| Compound | System | Theory | Remark | Result |
|---|---|---|---|---|
| F-43m SiGe containing 2.2×10²⁰ cm⁻³ of Sb_Ge defects (0.926% of Ge sites) | ordered alloy, periodic array of neutral dopants, at the undoped r2SCAN lattice, no spin-orbit coupling | r2SCAN | not checked against measurements | electron–dopant scattering potential (rms matrix element × cell volume) for states 0.38 Å⁻¹ apart and 0.00 eV from the band edge 27 eV Å³ |
| SiGe (F-43m) with P on 0.926% of the Ge sites (2.2×10²⁰ cm⁻³) | ordered alloy, periodic array of neutral dopants, at the undoped r2SCAN lattice, no spin-orbit coupling | LAK on r2SCAN geometries | not checked against measurements | electron–dopant scattering potential (rms matrix element × cell volume) for states 0.38 Å⁻¹ apart and 0.00 eV from the band edge 55 eV Å³ |
| 4H-SiC (space group P6₃mc) with 0.781% of the Si atoms replaced by P (3.8×10²⁰ cm⁻³) | periodic array of neutral dopants, site beside 4 C (quasi-cubic), at the undoped r2SCAN lattice, site symmetry 3m, no spin-orbit coupling | LAK on r2SCAN geometries | not checked against measurements; another form is close in energy, and other methods may prefer it | electron–dopant scattering potential (rms matrix element × cell volume) for states 1.18 Å⁻¹ apart and 0.00 eV from the band edge 21 eV Å³ |
| B-doped InAs (F-43m, 6.25% of In sites substituted, 1.1×10²¹ cm⁻³) | periodic array of neutral dopants, at the undoped r2SCAN+rVV10 lattice, no spin-orbit coupling | r2SCAN | not checked against measurements; the doped cell's gap is inverted; the doped cell is a semimetal | electron–dopant scattering potential (rms matrix element × cell volume) for states 1.03 Å⁻¹ apart and 1.19 eV from the band edge 53 eV Å³ |
| F-43m InAs containing 5.6×10²⁰ cm⁻³ of Te_As defects (3.12% of As sites) | periodic array of neutral dopants, at the undoped r2SCAN+rVV10 lattice, no spin-orbit coupling | TASK on r2SCAN geometries | not checked against measurements | electron–dopant scattering potential (rms matrix element × cell volume) for states 0.90 Å⁻¹ apart and 1.27 eV from the band edge 52 eV Å³ |
| heavily germanium-doped β-Ga$_{2}$O$_{3}$ (C2/m) with dopants occupying 8.33% of the gallium sites (3.2×10²¹ atoms/cm³) | periodic array of neutral dopants, site beside 4 O, at the undoped r2SCAN lattice, site symmetry m, no spin-orbit coupling | TASK on r2SCAN geometries | not checked against measurements; another form is close in energy, and other methods may prefer it | electron–dopant scattering potential (rms matrix element × cell volume) for states 0.87 Å⁻¹ apart and 1.74 eV from the band edge 130 eV Å³ |
| heavily Zr-doped In$_{2}$O$_{3}$ (Ia-3) with 3.12% substitution on the In sublattice (9.5×10²⁰ cm⁻³) | periodic array of neutral dopants, site beside 6 O, at the undoped r2SCAN lattice, site symmetry 2, no spin-orbit coupling | r2SCAN | not checked against measurements; another form is close in energy, and other methods may prefer it | electron–dopant scattering potential (rms matrix element × cell volume) for states 0.62 Å⁻¹ apart and 1.21 eV from the band edge 40 eV Å³ |
| c-Ge (Fd-3m) at a substitutional Sb doping level of 3.4×10²⁰ cm⁻³ (atomic fraction 0.781%) | periodic array of neutral dopants, at the undoped r2SCAN lattice, no spin-orbit coupling, conduction band edge taken at L | LAK on r2SCAN geometries | not checked against measurements | electron–dopant scattering potential (rms matrix element × cell volume) for states 0.96 Å⁻¹ apart and 0.02 eV from the band edge 4 eV Å³ |
| F-43m SiGe containing 7.3×10²⁰ cm⁻³ of Pb_Si defects (3.12% of Si sites) | ordered alloy, periodic array of neutral dopants, at the undoped r2SCAN lattice, no spin-orbit coupling | r2SCAN | not checked against measurements | electron–dopant scattering potential (rms matrix element × cell volume) for states 0.57 Å⁻¹ apart and 0.04 eV from the band edge 43 eV Å³ |
| 4H-SiC (space group P6₃mc) with 0.781% of the Si atoms replaced by Sn (3.8×10²⁰ cm⁻³) | periodic array of neutral dopants, site beside 4 C (hexagonal), at the undoped r2SCAN lattice, site symmetry 3m, no spin-orbit coupling | LAK on r2SCAN geometries | not checked against measurements; another form is close in energy, and other methods may prefer it | electron–dopant scattering potential (rms matrix element × cell volume) for states 1.18 Å⁻¹ apart and 0.00 eV from the band edge 8 eV Å³ |
| Si-doped β-Ga$_{2}$O$_{3}$ (C2/m, 2.5% of Ga sites substituted, 9.5×10²⁰ cm⁻³) | periodic array of neutral dopants, site beside 4 O, at the undoped r2SCAN lattice, no spin-orbit coupling | HSE06 on r2SCAN geometries | not checked against measurements | electron–dopant scattering potential (rms matrix element × cell volume) for states 0.67 Å⁻¹ apart and 1.19 eV from the band edge 4 eV Å³ |
| Sn-doped SiGe (F-43m, 6.25% of Ge sites substituted, 1.5×10²¹ cm⁻³) | ordered alloy, periodic array of neutral dopants, at the undoped r2SCAN lattice, no spin-orbit coupling | r2SCAN | not checked against measurements | electron–dopant scattering potential (rms matrix element × cell volume) for states 1.13 Å⁻¹ apart and 0.07 eV from the band edge 17 eV Å³ |
| N-doped 3C-SiC (F-43m, 7.6×10²⁰ cm⁻³, 1.56% of C sites substituted) | periodic array of neutral dopants, at the undoped r2SCAN lattice, no spin-orbit coupling | TASK on r2SCAN geometries | not checked against measurements | electron–dopant scattering potential (rms matrix element × cell volume) for states 1.44 Å⁻¹ apart and 0.00 eV from the band edge 55 eV Å³ |
| Si (Fd-3m) with Sn on 1.56% of the Si sites (7.7×10²⁰ cm⁻³) | periodic array of neutral dopants, at the undoped r2SCAN lattice, no spin-orbit coupling | r2SCAN | not checked against measurements | electron–dopant scattering potential (rms matrix element × cell volume) for states 0.58 Å⁻¹ apart and 0.04 eV from the band edge 9 eV Å³ |
| SnO$_{2}$ (space group P42/mnm) with 3.12% of the Sn atoms replaced by Mo (8.6×10²⁰ cm⁻³) | periodic array of neutral dopants, at the undoped r2SCAN lattice, no spin-orbit coupling | r2SCAN | not checked against measurements; dopant states pin the Fermi level, so the carrier count is an estimate | electron–dopant scattering potential (rms matrix element × cell volume) for states 0.66 Å⁻¹ apart and 1.28 eV from the band edge 78 eV Å³ |
| Sn-substituted R3m InGaZnO$_{4}$ (Ga-site fraction 6.25%, dopant density 7.7×10²⁰ cm⁻³) | crystal with Ga and Zn in separate layers, periodic array of neutral dopants, at the undoped r2SCAN lattice, no spin-orbit coupling | LAK on r2SCAN geometries | not checked against measurements | electron–dopant scattering potential (rms matrix element × cell volume) for states 0.60 Å⁻¹ apart and 1.09 eV from the band edge 140 eV Å³ |
| ZnO:Nb (P6_3mc, N_Nb = 8.8×10²⁰ cm⁻³, substitutional on 2.08% of the Zn sublattice) | periodic array of neutral dopants, at the undoped r2SCAN lattice, site symmetry m, no spin-orbit coupling | TASK on r2SCAN geometries | not checked against measurements; another form is close in energy, and other methods may prefer it; dopant states pin the Fermi level, so the carrier count is an estimate | electron–dopant scattering potential (rms matrix element × cell volume) for states 0.60 Å⁻¹ apart and 1.05 eV from the band edge 39 eV Å³ |
| heavily sulfur-doped β-Ga$_{2}$O$_{3}$ (C2/m) with dopants occupying 5.56% of the oxygen sites (3.2×10²¹ atoms/cm³) | periodic array of neutral dopants, site beside 3 Ga (1 of them tetrahedral), at the undoped r2SCAN lattice, no spin-orbit coupling | HSE06 on r2SCAN geometries | not checked against measurements | electron–dopant scattering potential (rms matrix element × cell volume) for states 0.87 Å⁻¹ apart and 1.74 eV from the band edge 12 eV Å³ |
| Si$_{3}$Ge:Sb (P-4m2, [Sb] = 2.5×10²⁰ cm⁻³, 0.694% of Si sites) | ordered alloy, periodic array of neutral dopants, site beside 2 Si and 2 Ge, at the undoped r2SCAN lattice, site symmetry mm2, no spin-orbit coupling | r2SCAN | not checked against measurements; another form is close in energy, and other methods may prefer it | electron–dopant scattering potential (rms matrix element × cell volume) for states 0.38 Å⁻¹ apart and 0.18 eV from the band edge 5 eV Å³ |
| Ge-substituted R3m InGaZnO$_{4}$ (Zn-site fraction 6.25%, dopant density 7.7×10²⁰ cm⁻³) | crystal with Ga and Zn in separate layers, periodic array of neutral dopants, at the undoped r2SCAN lattice, no spin-orbit coupling | TASK on r2SCAN geometries | not checked against measurements | electron–dopant scattering potential (rms matrix element × cell volume) for states 0.60 Å⁻¹ apart and 1.09 eV from the band edge 82 eV Å³ |
| heavily zirconium-doped β-Ga$_{2}$O$_{3}$ (C2/m) with dopants occupying 4.17% of the gallium sites (1.6×10²¹ atoms/cm³) | periodic array of neutral dopants, site beside 6 O, at the undoped r2SCAN lattice, site symmetry m, no spin-orbit coupling | HSE06 on r2SCAN geometries | not checked against measurements | electron–dopant scattering potential (rms matrix element × cell volume) for states 0.67 Å⁻¹ apart and 1.21 eV from the band edge 6 eV Å³ |
| ZnO (P63mc) with S on 6.25% of the O sites (2.6×10²¹ cm⁻³) | periodic array of neutral dopants, at the undoped r2SCAN lattice, no spin-orbit coupling | HSE06 on r2SCAN geometries | not checked against measurements | electron–dopant scattering potential (rms matrix element × cell volume) for states 0.60 Å⁻¹ apart and 1.05 eV from the band edge 42 eV Å³ |
| P-doped SnO$_{2}$ (P42/mnm, 6.25% of Sn sites substituted, 1.7×10²¹ cm⁻³) | periodic array of neutral dopants, at the undoped r2SCAN lattice, no spin-orbit coupling | LAK on r2SCAN geometries | not checked against measurements | electron–dopant scattering potential (rms matrix element × cell volume) for states 0.82 Å⁻¹ apart and 1.90 eV from the band edge 14 eV Å³ |
| Sb-doped SiGe (F-43m, 6.25% of Ge sites substituted, 1.5×10²¹ cm⁻³) | ordered alloy, periodic array of neutral dopants, at the undoped r2SCAN lattice, no spin-orbit coupling | LAK on r2SCAN geometries | not checked against measurements | electron–dopant scattering potential (rms matrix element × cell volume) for states 1.13 Å⁻¹ apart and 0.07 eV from the band edge 55 eV Å³ |